First-principles data

| formula | theory | remark | energy of dissociation at 0 K [eV] |
|---|---|---|---|
| F atom loss from gas-phase CF₂Br₂⁻ to give CFBr₂⁻ | ωB97M-V//ωB97X-D3(BJ) | not checked against measurements | 3.71 |